compound & symmetry & case & theory & frequency below which heat is carried (50%) [cm-1] & frequency below which heat is carried (90%) [cm-1] \\
\hline
monoclinic SnBaTe$_{2}$ & P2$_{1}$/c & at 300 K & r2SCAN+rVV10 & 42 & 96 \\